DFT results

| crystal | case | functional | remark | E$_{B}$(Zn 2p) − ⟨E$_{B}$(Zn 2p, defect-free film)⟩ [eV] |
|---|---|---|---|---|
| low-density amorphous structure of InGaZnO$_{4}$ at 5.24 grams per cubic centimetre | Zn atom (neighbours O at 1.92, 1.92, 2.04 and 2.22 Å; nearest metal Zn at 2.95 Å), pristine, quenched model 2 | r²SCAN ΔSCF | not checked against measurements; a learned potential made the glass | 0.13 |